Computed values

[r²SCAN+rVV10] monoclinic Bi3 K5 Sn1 (space group P2_1/c, no. 14): VB1–VB2 splitting = 0.00 eV
[DFT-r2SCAN] monoclinic Ag1 B1 O2 (space group Cc, no. 9): VB1–VB2 splitting = 1.48 eV
[r²SCAN+rVV10] triclinic C8H10BLiO10 (space group P-1, no. 2): VB1–VB2 splitting = 0.00 eV
[DFT-r2SCAN] cubic Fe1 H6 Sr2 (space group Fm-3m, no. 225): VB1–VB2 splitting = 0.00 eV
[r²SCAN+rVV10] RbAsCl6 (space group F-43m): VB1–VB2 splitting = 0.00 eV
[r²SCAN+rVV10] trigonal Cd1 Cl6 In1 Y1 (space group P-31c, no. 163): VB1–VB2 splitting = 0.31 eV
[r²SCAN+rVV10] SbP5O15 (space group P21/m): VB1–VB2 splitting = 0.00 eV
[r²SCAN+rVV10] orthorhombic Ba1 S3 (space group Aea2, no. 41): VB1–VB2 splitting = 0.84 eV
[r²SCAN+rVV10] monoclinic Cd3 S1 Se2 (space group Cc, no. 9): VB1–VB2 splitting = 0.00 eV
[r²SCAN+rVV10] monoclinic Cl1 H6 N2 Tl1 (space group C2/c, no. 15): VB1–VB2 splitting = 0.24 eV
[DFT-r2SCAN] InGa7O12 (space group P-1): VB1–VB2 splitting = 0.00 eV
[r²SCAN+rVV10] tetragonal At1 F1 Pb1 (space group P4/nmm, no. 129): VB1–VB2 splitting = 0.28 eV
[DFT-r2SCAN] TlCaO2Br (space group P21/m): VB1–VB2 splitting = 0.00 eV
[DFT-r2SCAN] trigonal Ac1 As2 Li2 Na1 (space group P-3m1, no. 164): VB1–VB2 splitting = 0.03 eV
[DFT-r2SCAN] monoclinic Bi1 Cu1 Ge2 S6 (space group C2/c, no. 15): VB1–VB2 splitting = 0.24 eV
[DFT-r2SCAN] tetragonal Bi1 H1 La1 Li1 (space group P4/nmm, no. 129): VB1–VB2 splitting = 0.34 eV
[r²SCAN+rVV10] monoclinic C10H14ClNO3 (space group P2_1, no. 4): VB1–VB2 splitting = 0.00 eV
[r²SCAN+rVV10] Ba2HfTe4 (space group P21/m): VB1–VB2 splitting = 0.04 eV
[DFT-r2SCAN] BaRe2O8·H2O (space group P-1): VB1–VB2 splitting = 0.00 eV
[r²SCAN+rVV10] triclinic (C6H8N2)(C6Br2F4) (space group P-1, no. 2): VB1–VB2 splitting = 0.06 eV
[DFT-r2SCAN] Ra2PrBiO6 (space group R-3): VB1–VB2 splitting = 0.00 eV
[DFT-r2SCAN] monoclinic Dy2 K3 O6 Pm1 (space group C2/m, no. 12): VB1–VB2 splitting = 0.00 eV
[DFT-r2SCAN] tetragonal Ag2 Ba2 F2 Se1 Te1 (space group P4mm, no. 99): VB1–VB2 splitting = 0.00 eV
[r²SCAN+rVV10] monoclinic Cs2 S1 Te1 Zn1 (space group P2_1/m, no. 11): VB1–VB2 splitting = 0.02 eV